Simulation summary

[HSE06 ΔSCF on r²SCAN+rVV10 geometries] bare (0001) face of beta-Si₃N₄, surface Si atom (bonded to 3 N, and to C of the adsorbate; 0.2 Å below the adsorbate-free surface's top heavy atom) beside intact adsorbed Pt(MeCp)Me3, coverage 0.67 per nm² (remark: its lab check passed, but had no case like this; the surface is metastable, as it has a lower form; partly dissociated, with a bond stretched by over 18%; at best metastable, as a reacted form is lower): core-level Si 2p3/2 binding energy (from the vacuum level of the adsorbate-free surface, calibrated to one measured line) = 106.51 eV, core-level Si 2p3/2 binding-energy shift (relative to the substrate's own line) = -0.30 eV
[r2SCAN meta-GGA] interstitial H near the a-ZrO₂/a-Al₂O₃ interface, 1.6 Å into the amorphous ZrO2 from interface 2, bonded to 1 O at charge +1, bonded to 2 Zr at charge -1 (remark: one site in one model; one charge is only metastable; the H stays a proton, with its electrons on the stack's own atoms; its depth differs with its charge; the same calculation in HSE06 missed its lab check): transition level above valence band of amorphous ZrO2 (+1/0) = 4.02 eV